DFT results

| Crystal | Symmetry | Case | Theory | Remark | Result |
|---|---|---|---|---|---|
| Ta5Mn4Fe | P4/mmm | - | hybrid DFT (HSE06) | - | spin polarisation in the vicinity of the Fermi level 21.65 %; largest on-site spin moment 2.025 μ_B |
| SrMoF6 | I4/m | (110) surface, 13.0 Å film | AM05 | - | spin polarisation in the vicinity of the Fermi level 100 %; largest on-site spin moment 1.699 μ_B |
| FeNi2GeO6 | R3 | Al-on-Ge substitution (AlGe), 1 in 4 | DFT (r2SCAN) | - | spin polarisation in the vicinity of the Fermi level 96.14 %; net spin magnetic moment per cell 31 μ_B; largest on-site spin moment 3.985 μ_B |
| KReBr6 | R-3 | Ru-on-Re substitution (RuRe), 1 in 4 | DFT (r2SCAN) | - | spin polarisation in the vicinity of the Fermi level 44.24 % |
| Co2Cu3Al2 | R3m | (11-20) facet, 6.5 Å film | r2SCAN+rVV10 | doubtful | spin polarisation in the vicinity of the Fermi level -30.00 % |
| SrCu2O3 | Cmmm | Ru substituting for Cu, 1 in 12 | DFT (r2SCAN) | - | spin polarisation in the vicinity of the Fermi level -8.40 % |
| Hf2Ti7MnNb2N12 | Imma | far pair | DFT (r2SCAN) | - | spin polarisation in the vicinity of the Fermi level -1.64 %; energy change ΔE on forming the pair from isolated defects 0.013 eV |
| VTe5 | Cmcm | sheet, 2 layers | HSE06+D3(BJ) | doubtful | spin polarisation in the vicinity of the Fermi level 54.60 % |
| DyNi2Ge2 | I4/mmm | (100) surface, 8.1 Å film | DFT (r2SCAN) | - | spin polarisation in the vicinity of the Fermi level -37.85 %; largest on-site spin moment 4.747 μ_B |
| SrCuO2 | - | (100) slab, about 9 Å thick, with Co for the outermost Cu | DFT (r2SCAN) | doubtful | spin polarisation in the vicinity of the Fermi level 7.48 % |
| TiVZn4 | P4/mmm | (110) facet, 3.8 Å film | DFT (r2SCAN) | - | spin polarisation in the vicinity of the Fermi level -36.44 %; largest on-site spin moment 1.169 μ_B |
| Fe5Ga | C2/m | (100) facet, 3.4 Å film | hybrid DFT (HSE06) | doubtful | spin polarisation in the vicinity of the Fermi level -10.56 % |
| MnAu2Ga | Fm-3m | (110) facet, 4.5 Å film | DFT (LDA) | doubtful | spin polarisation in the vicinity of the Fermi level -11.13 % |
| D019 Ni3In | - | - | BLYP | doubtful: the average over energy may be far from the value at the Fermi level itself, and can even change the other way | spin polarisation in the vicinity of the Fermi level -19.57 % |
| Mg2TiAu3 | P4/mmm | (110) facet, 6.7 Å film | DFT-PBEsol | doubtful | spin polarisation in the vicinity of the Fermi level -3.31 % |
| Mn5Ga6 | Immm | (001) facet, 5.9 Å film | HSE12 | doubtful | spin polarisation in the vicinity of the Fermi level -19.82 % |